## Be₁₇W₂ (R3̄m, no. 166)
r2SCAN results
reflectance dip wavelength: 390 nm
minimum reflectance of the dip: 41 %

## ZnCu₄Ca (F4̄3m, no. 216)
r2SCAN results
Cu 3d orbital occupancy per atom: 9.8
band center ε_3d − EF of occupied Cu states: -3.08 eV
Zn 3d orbital occupancy per atom: 10
band center ε_3d − EF of occupied Zn states: -7.38 eV

## CoY (R3̄m, no. 166)
r2SCAN+rVV10 results
imaginary part of the interband dielectric function at 3 eV: 10
imaginary part of the interband dielectric function at 5 eV: 4.7

## BiAu₂Sr₂ (Cmmm, no. 65)
r2SCAN+rVV10 results
DOS(EF) (with SOC): 0.29 per eV per atom

## La5NiZn4 (P4/mmm)
r2SCAN results
bare conduction-electron plasma energy Ep: 4.02 eV
lowest bare plasma energy over all polarisations: 3.50 eV
first (lowest) plasmon energy: 10.21 eV
LSPR quality factor −ε′/ε″ (λ = 633 nm): 0.17
total solar absorptance of an opaque surface: 38 %
T_vis of a 10 nm film: 21 %

## LaY2InN (P4/mmm)
r2SCAN results
intensity reflection coefficient at 450 nm: 49 %
intensity reflection coefficient at 550 nm: 49 %
intensity reflection coefficient at 633 nm: 50 %
intensity reflection coefficient at 650 nm: 52 %

## InFe₄Ta (F4̄3m, no. 216)
r2SCAN results
volume-normalised absorption cross-section of a small spherical particle in water over 400–700 nm: 13 μm²/μm³
volume-normalised absorption cross-section of a small spherical particle in water over 700–1350 nm: 4.2 μm²/μm³

## Bi₃SnZnLa₂ (P4̄m2, no. 115)
r2SCAN+rVV10 results
modulus of rigidity (G): 30.1 GPa
Young's modulus E: 76.7 GPa
ν: 0.27
density ρ: 8.66 g/cm3
B: 55.0 GPa
universal elastic anisotropy index: 0.60

## RbSrPu2I8 (P2/m)
r2SCAN+U results
Sr 4d PDOS at EF (states/eV/Sr atom): 0.011
Pu 6d PDOS at EF (states/eV/Pu atom): 0.015
Pu 5f PDOS at EF (states/eV/Pu atom): 2.97
I 5p PDOS at EF (states/eV/I atom): 0.029

## NpRb₂Cl₂F₄ (C2/m, no. 12)
r2SCAN+rVV10 results
magnetisation μ0M: 0.16 T

## Sc₈C₅ (C2/m, no. 12)
r2SCAN results
volume per atom: 16 Å³/atom

## Sn₂Au₆Ca (P4/mmm, no. 123)
r2SCAN results
nearest-neighbour bond length d(Au–Sn): 2.70 angstrom
Au–Au nearest-neighbor distance: 2.89 angstrom
nearest-neighbour bond length d(Ca–Au): 3.58 angstrom

## HgPbLi₂Br₆ (R3, no. 146)
r2SCAN+rVV10 shifted to the HSE06 gap results
ordinary index no at 589 nm (E ⊥ c): 2.25
c-axis refractive index at 589 nm: 2.19

## BaRuIrB2 (I-4m2)
r2SCAN results
volume per atom: 18 Å³/atom

## Zn₃K₂O₄ (C2/c, no. 15)
HSE06 results
calculated bandgap: 3.1 eV

## CuTbAs₂ (P4/nmm, no. 129)
r2SCAN results
resistivity–mean free path product along the worst axis: 294 ×10⁻¹⁶ Ω m²

## Na3Ca2AuO6 (C2/m)
r2SCAN results
nearest-neighbour bond length d(Au–O): 2.05 angstrom
nearest-neighbour bond length d(Ca–O): 2.32 angstrom
nearest-neighbour bond length d(Na–O): 2.34 angstrom

## Ca₄SbI₅ (C2/m, no. 12)
r2SCAN+rVV10 results
mean Ca Bader volume: 14.9 Å3
mean Sb Bader volume: 51.4 Å3
mean I Bader volume: 52.7 Å3

## Zn₂Ni₃Ge (P3̄m1, no. 164)
r2SCAN results
imaginary part of the interband dielectric function at 0.5 eV: 28
imaginary part of the interband dielectric function at 0.75 eV: 12
imaginary part of the interband dielectric function at 1 eV: 7.3
imaginary part of the interband dielectric function at 1.25 eV: 8.1
imaginary part of the interband dielectric function at 1.5 eV: 10
imaginary part of the interband dielectric function at 2 eV: 10

## Ac2HgPuO8 (P2/m)
r2SCAN results
mh* (10° from c*): 2.5 m_e
mh* (10° from a): 5.5 m_e
effective mass of holes in the b direction: 16 m_e

## Bi₂Eu₂Ba₂O (I4/mmm, no. 139)
r2SCAN+rVV10 results
nearest-neighbour bond length d(Eu–O): 2.52 angstrom
nearest-neighbour bond length d(Ba–O): 2.99 angstrom
nearest-neighbour bond length d(Eu–Bi): 3.44 angstrom

## ZnAu₅ (C2/m, no. 12)
r2SCAN results
g(EF): 0.28 per eV per atom

## Ga₅PtSc₆ (Cmmm, no. 65)
r2SCAN results
g(EF): 0.48 per eV per atom

## VOF (C2, no. 5)
r2SCAN+U results
E_above_hull: 7 meV per atom
density ρ: 4.33 g/cm3
experiment: VOF (rutile, P42/mnm): density 4.46 g/cm³ (directly observed density)